r2SCAN meta-GGA run on InNi₂Nd₂ (Immm) finished: bulk modulus = 80 GPa
r2SCAN meta-GGA run on InPdNiMg (F4̄3m) finished: bulk modulus = 122 GPa